Formula & Symmetry & Case & Theory & Remark & Hole mass (harmonic mean over directions) [m_e] \\
\hline
Sn2SiGeO8 & No. 71 & - & SCAN & - & 1.363 \\
Ga8Se5Te2S & - & free-standing 2D crystal & r2SCAN meta-GGA & doubtful & 2.055 \\
Al3PAs2 & No. 44 & - & PW91 & - & 0.269 \\
2H-tin disulfide & - & free-standing 2D crystal, 2 layers & PBE+D3(BJ) & - & 0.435 \\
YGaSc3InN6 & Cm & - & GGA-PBE & - & 0.611 \\
Al4In3LuO12 & No. 146 & - & GGA-PBEsol & doubtful & 2.336 \\
boron nitride & No. 187 & free-standing 2D crystal, 1 layer & GGA-PBEsol & - & 0.633 \\
1T-hafnium disulfide & - & free-standing 2D crystal, 1 layer & GGA-PBEsol & - & 0.229 \\